Simulation summary

According to r²SCAN, Mn impurity in the Σ7 (0001) twist GB of hcp Ru (substituting on the most compressed Ru site, one solute atom per 1.33 nm²) (remark: this method missed its lab check) has a segregation energy from substitutional solution in bulk ruthenium (negative when the solute is bound) of -0.09 eV.